LDA predicts that a (001) slab of monoclinic Ga2Al5N7 (#12) (12.8 Å film) has a valence band maximum below the vacuum level of 5.53 eV. HSEsol predicts that a neutral Ru vacancy in RuRh3 (Pm-3m) (32-atom cell) has a density of states N(E) averaged over approximately EF ± 0.4 eV of 0.862 states/eV per atom. r²SCAN gives a (100) slab of orthorhombic TaMo3CN (#44) (4.3 Å film) a surface energy per unit area of 2.06 J/m². MVS gives monoclinic NaAgZnCdIn2S6 (#6) an average electron effective mass of 0.23 m₀. PBEsol gives the (10-10) surface of MgLaZn (P-62m) (19.1 Å film) a density of states N(E) averaged over approximately EF ± 0.2 eV of 1.002 states/eV per atom. PBEsol predicts that a Sb_Pt^{0} center (next to 11 Pt and 1 Sb) in tetragonal Pt8Sb (#139) (27-atom cell, Sb-rich) has a formation enthalpy of -0.38 eV. LDA gives the (100) surface of CaNiSi3 (I4mm) (4.0 Å film) (remark: doubtful: it includes the strain energy of another functional's geometry) a surface energy per unit area of 1.45 J/m². r2SCAN+SOC gives a (010) slab of orthorhombic YRhGa (#62) (8.5 Å film) (remark: doubtful: it includes the strain energy of another functional's geometry) a surface energy per unit area of 1.47 J/m². PBEsol gives a (100) slab of tetragonal Ag4Cu (#129) (7.1 Å film) a calculated band gap of 0.00 eV. r2SCAN+rVV10 predicts that a (10-10) slab of hexagonal Y2Zn6Ge3 (#189) (19.4 Å film) has an E_vac − EF of 3.88 eV. vdW-DF3-opt2 predicts that a sheet of trigonal TiSnPtSe6 (#149) (1 layer) (remark: doubtful: it includes the strain energy of another functional's geometry) has a formation energy per atom of -0.47 eV atom⁻¹. As measured, BaTiO3 (phase not stated) has a density of 5.9 g/cm³ (described as isotropic). HSE06 predicts that monoclinic BaTiO3 (#15) has a length of lattice vector a of 11.03 Å, a cell length b of 10.89 Å, a unit-cell parameter c of 6.122 Å, a volumetric mass density of 4.326 g cm⁻³, a mean distance to the closest neighbouring atom of 1.948 Å and a ∠(a, c) of the conventional cell of 103.2 deg. PBEsol predicts that orthorhombic Ba3Mn2S6 (#69) has a length of lattice vector a of 6.541 Å, a cell length b of 6.543 Å and a unit-cell parameter c of 24.78 Å. r²SCAN predicts that a Co_Mg center (site 1 of 2) in orthorhombic Mg3V2O8 (#64) (1 in 6) has a length of lattice vector a of 6.020 Å, a cell length b of 11.44 Å, a unit-cell parameter c of 8.284 Å, an average distance from the dopant site to its 6 nearest neighbors of 2.080 Å and a per-atom volume change ΔV/V0 of -0.260 %. PBEsol gives Lu substituting for Ta in TaTe4 (C2/c) (1 in 6) (remark: doubtful) an energy of substitution of -1.84 eV. PBEsol predicts that orthorhombic BaMgO2 (#62) has a polycrystalline shear wave velocity of 2.814 km/s and a Debye temperature from elastic constants of 376.1 K. MS1 predicts that a neutral Co vacancy (next to 2 Co and 10 Ir) in Ir5Co3 (Cmmm) (32-atom cell) has a density of states N(E) averaged over approximately EF ± 0.4 eV of 1.107 states/eV per atom, a DOS spin polarization near EF of 10.29 %, a net spin magnetization integrated over the cell of 21.57 Bohr magnetons and a maximum site-projected spin moment of 1.908 Bohr magnetons. HSE06 predicts that a (101) slab of tetragonal La2Y4Sn3O2 (#139) (4.6 Å film) (remark: doubtful: it includes the strain energy of another functional's geometry) has a surface energy per unit area of 0.95 J/m². r2SCAN+rVV10 gives tetragonal Zr4CuGa (#124) an average volume per atom of 19.6 Å3/atom. PET-OMat-S (machine-learned potential) gives orthorhombic ordered Cd0.2Zn0.8S0.4Se0.6 (#44) a min. optical phonon freq. at Γ (imag. as negative) of 44.89 1/cm. r²SCAN predicts that Sr2CuZn2Sb3 (P63/mmc) has a length of lattice vector a of 4.516 Å and a unit-cell parameter c of 24.27 Å. LDA gives rhombohedral Ca2PtNi3 (#166) a density of states N(E) averaged over approximately EF ± 0.4 eV of 0.761 states/eV per atom. r²SCAN gives a V_W^{0} center (next to 2 Mo and 6 W) in cubic ordered W0.875Mo0.125 (#229) (32-atom cell) a mean radial shift ⟨Δr⟩ of the defect's first neighbours (negative if inward) of -0.022 Å and a maximum host-atom displacement of 0.027 Å. PBEsol predicts that a (010) slab of monoclinic Ba3Ag4Sn2 (#12) (4.8 Å film) has a density of states N(E) averaged over approximately EF ± 0.2 eV of 0.625 states/eV per atom.